Simulation summary

Within DFT (r2SCAN), AsCa2Pd6 (space group No. 166) is found to have an avg. Bader charge (Ca) of 1.41 e, an avg. Bader charge (Pd) of -0.46 e and an avg. Bader charge (As) of -0.06 e.

AgLa2PdZn4 (space group No. 38) was studied in DFT (r2SCAN), where its imaginary part of the interband dielectric function at 0.5 eV equals 73, its imaginary part of the interband dielectric function at 0.75 eV equals 52, its imaginary part of the interband dielectric function at 1 eV equals 41, its imaginary part of the interband dielectric function at 1.25 eV equals 27, its imaginary part of the interband dielectric function at 1.5 eV equals 22 and its imaginary part of the interband dielectric function at 2 eV equals 21.

Within DFT (r2SCAN), H5IrY (space group No. 71) is found to have an Y 4d electron count per atom (filled states) of 1.8, an occupied Y 4d band centre relative to E_F of -5.18 eV, an Ir 5d electron count per atom (filled states) of 8.1, an occupied Ir 5d band centre relative to E_F of -4.04 eV, a H 1s electron count per atom (filled states) of 1.2 and an occupied H 1s band centre relative to E_F of -6.14 eV.

Within DFT (r2SCAN), rubidium diuranate (space group No. 14) is found to have a C44 of 29.7 GPa, a C55 of 33.2 GPa, a C66 of 39.6 GPa, a C15 of -5.2 GPa, a C25 of -22.7 GPa and a C35 of -14.6 GPa.

CoFeP6 (space group No. 12) was studied in DFT (r2SCAN), where its first-neighbor distance r(Co–P) equals 2.22 Å and its first-neighbor distance r(Fe–P) equals 2.24 Å.

CeCs2Se6U2 (space group No. 12) was studied in r2SCAN+rVV10, where its principal EFG component V_zz at the Cs site equals -10.2 ×10²¹ V/m², its (V_xx − V_yy)/V_zz at the Cs site equals 0.09, its Cs quadrupolar coupling constant C_Q (absolute value) equals 0.848 MHz and its position of the highest-frequency peak in the cesium NQR spectrum equals 0.182 MHz.

Within DFT (r2SCAN), Zr3Cu2Ga4 (space group C2/m) is found to have a C11 of 229 GPa, a C12 of 89.5 GPa, a C13 of 53.6 GPa, a C22 of 251 GPa, a C23 of 76.7 GPa and a C33 of 249 GPa.

Within r2SCAN+U+rVV10, HfI6V (space group No. 162) is found to have a net magnetization of 0.00 μB/atom.

Within DFT (r2SCAN), GaNi5Pt6 (space group No. 71) is found to have a Ga 4p electron count per atom (filled states) of 2.4 and an occupied Ga 4p band centre relative to E_F of -4.84 eV.

Within DFT (r2SCAN), BaGa2Mg2Pd2 (space group No. 166) is found to have an intraband plasma frequency of 4.79 eV, an rms band velocity at the Fermi level of 6.01 ×10⁵ m/s, a λ × ρ_0 of 13.9 ×10⁻¹⁶ Ω m², an ω_p,min of 2.91 eV, a highest plasma frequency ω_p in any direction of 5.49 eV and a ρλ along the most favorable axis of 11.0 ×10⁻¹⁶ Ω m².

Within r2SCAN+rVV10, FrAmBr6 (space group R-3m) is found to have an energy above hull (E_hull) of 134 meV/atom, a ρ_calc of 5.30 g/cm3 and a formation energy E_f calculated with spin–orbit coupling (SOC) of -1.385 eV per atom.

Sb-121 Moessbauer spectrometry of Bi2Sb6Sn3 (space group No. 166) was studied in r2SCAN+rVV10, where its average isomer shift relative to InSb equals -1.90 mm/s.

Within hybrid DFT (HSE06), Ag2S6UY2 (space group No. 12) is found to have a calculated smallest direct gap of 2.51 eV.

Within DFT (r2SCAN), BiPd3Sr2 (space group No. 166) is found to have a calculated electronic band gap of 0.00 eV.

CuSe6Ta2 (space group No. 12) was studied in r2SCAN+rVV10, where its real part of the dielectric function at 633 nm equals 8.6 and its imaginary part of the dielectric constant at a wavelength of 633 nm equals 12.

Within DFT (r2SCAN), Cd2F9Fr3K (space group No. 164) is found to have a K 3p electron count per atom (filled states) of 6.0, an occupied K 3p band centre relative to E_F of -9.85 eV, a Cd 4d electron count per atom (filled states) of 9.8, an occupied Cd 4d band centre relative to E_F of -5.50 eV, a F 2p electron count per atom (filled states) of 5.7 and an occupied F 2p band centre relative to E_F of -1.49 eV.

CuErSb2 (space group No. 129) was studied in DFT (r2SCAN), where its imaginary part of the interband dielectric function at 0.5 eV equals 21, its imaginary part of the interband dielectric function at 0.75 eV equals 19, its imaginary part of the interband dielectric function at 1 eV equals 17, its imaginary part of the interband dielectric function at 1.25 eV equals 15, its imaginary part of the interband dielectric function at 1.5 eV equals 16 and its imaginary part of the interband dielectric function at 2 eV equals 16.

Within DFT (r2SCAN), CoGe3Sc (space group No. 65) is found to have a density of states at the Fermi energy of 0.50 per eV per atom.

Within r2SCAN+rVV10, As2SbSn (space group No. 8) is found to have a Sn 5s projected DOS at the Fermi level (states/eV per Sn atom) of 0.15, a Sn 5p projected DOS at the Fermi level (states/eV per Sn atom) of 0.24, a Sb 5s projected DOS at the Fermi level (states/eV per Sb atom) of 0.085, a Sb 5p projected DOS at the Fermi level (states/eV per Sb atom) of 0.31, an As 4s projected DOS at the Fermi level (states/eV per As atom) of 0.040 and an As 4p projected DOS at the Fermi level (states/eV per As atom) of 0.32.

Within DFT (r2SCAN), Cu4Ga2MnSc (space group No. 123) is found to have a real part of the dielectric function at 633 nm of -5.0 and an imaginary part of the dielectric constant at a wavelength of 633 nm of 16.

Within r2SCAN+rVV10, Cl2Li (space group No. 2) is found to have an effective hole mass at 6 degrees from the direction perpendicular to the a–c plane of 0.87 m₀, a hole effective mass at 2° from [101] of 4.6 m₀ and a hole effective mass at 28 degrees from the direction perpendicular to the bc plane of 23 m₀.

Within DFT (r2SCAN), Ag2In2Ga (space group C2/m) is found to have a mean atomic volume of 21.3 A^3/atom.

Within DFT (r2SCAN), CuMoTiZr (space group No. 216) is found to have a reflectivity at 450 nm of 55 %, a reflectivity at 550 nm of 56 %, a reflectivity at 633 nm of 61 % and a reflectivity at 650 nm of 62 %.

C6H4BrNO3 (space group No. 14) was studied in r2SCAN+rVV10, where its average atomic basin volume of carbon from Bader analysis equals 10.6 Å³, its average atomic basin volume of hydrogen from Bader analysis equals 5.7 Å³, its average atomic basin volume of oxygen from Bader analysis equals 15.8 Å³, its average atomic basin volume of nitrogen from Bader analysis equals 7.0 Å³ and its average atomic basin volume of bromine from Bader analysis equals 32.6 Å³.

C2H3AgN4 (space group C2/c) was studied in r2SCAN+rVV10, where its C46 equals 9.4 GPa.

Cl6KPuTl (space group No. 163) was studied in r2SCAN+rVV10 shifted to the HSE06 gap, where its long-wavelength limit of the optical refractive index n_∞ equals 1.82, its ε_∞ equals 3.31, its n at 589 nm equals 1.96, its static electronic birefringence equals 0.052, its birefringence at 589 nm equals 0.076 and its direct absorption onset at α = 1 μm⁻¹ equals 2.16 eV.

Within DFT (r2SCAN), Fe5Ni (space group No. 123) is found to have a reflectivity at 450 nm of 56 %, a reflectivity at 550 nm of 56 %, a reflectivity at 633 nm of 58 % and a reflectivity at 650 nm of 58 %.

Within DFT (r2SCAN), Pd3Sb8Zn (space group No. 148) is found to have a Pd 4d projected DOS at the Fermi level (states/eV per Pd atom) of 0.19, a Zn 3d projected DOS at the Fermi level (states/eV per Zn atom) of 0.039, a Sb 5s projected DOS at the Fermi level (states/eV per Sb atom) of 0.057 and a Sb 5p projected DOS at the Fermi level (states/eV per Sb atom) of 0.55.

Within DFT (r2SCAN), Ga2Pd3Sc (space group No. 164) is found to have an average atomic basin volume of scandium from Bader analysis of 10.0 Å³, an average atomic basin volume of palladium from Bader analysis of 18.7 Å³ and an average atomic basin volume of gallium from Bader analysis of 13.5 Å³.

CaGa2Pd5 (space group No. 71) was studied in DFT (r2SCAN), where its worst-axis ρ_0λ equals 26.4 ×10⁻¹⁶ Ω m².

YHfPd2 (space group R-3m) was studied in DFT (r2SCAN), where its imaginary part of the interband dielectric function at 0.5 eV equals 62, its imaginary part of the interband dielectric function at 0.75 eV equals 47, its imaginary part of the interband dielectric function at 1 eV equals 25, its imaginary part of the interband dielectric function at 1.25 eV equals 20, its imaginary part of the interband dielectric function at 1.5 eV equals 20 and its imaginary part of the interband dielectric function at 2 eV equals 12.

RaZnP2O7 (space group P-1) was studied in DFT (r2SCAN), where its energy above hull (E_hull) equals 0.0 meV/atom, its energy of cohesion equals 5.29 eV per atom, its ρ_calc equals 5.13 g/cm3 and its formation energy E_f calculated with spin–orbit coupling (SOC) equals -2.601 eV per atom.